Calculated properties

r²SCAN molecular dynamics predicts that one impact of a neutral 25 eV Ar atom on hydroxylated m-HfO2(001) (7.6 bridging OH nm⁻²) (incident along the normal, aimed at a point 0.1 Å from the highest Hf atom, on a line that passes 1.83 Å from O at the top and 1.78 Å from O 0.3 Å below the top, slab at 0 K, depths below the host's highest atom, negative above it) (remark: one trajectory, not a mean) has a depth coordinate of the projectile at time 38.9 fs of -0.56 Å, a depth coordinate of the projectile at time 47.9 fs of -1.11 Å, a depth coordinate of the projectile at time 56.9 fs of -1.68 Å, a depth coordinate of the projectile at time 65.9 fs of -2.26 Å and a depth coordinate of the projectile at time 74.9 fs of -2.84 Å.
r²SCAN molecular dynamics gives one impact of a neutral 50 eV Ar atom on silicon (100) (clean p(2×2) buckled-dimer starting surface, added fluorine coverage 13.5 nm⁻²) (incident along the normal, on a line that passes 1.99 Å from F 0.9 Å above the top and 1.23 Å from F 0.2 Å below the top, slab at 0 K, depths below the host's highest atom, negative above it) (remark: one trajectory, not a mean) a depth coordinate of the projectile at time 22.5 fs of -0.31 Å, a depth coordinate of the projectile at time 27.5 fs of 0.31 Å, a depth coordinate of the projectile at time 83.5 fs of 2.92 Å, a depth coordinate of the projectile at time 226.3 fs of 2.00 Å, a depth coordinate of the projectile at time 445.3 fs of 1.04 Å and a depth coordinate of the projectile at time 697.3 fs of 0.51 Å.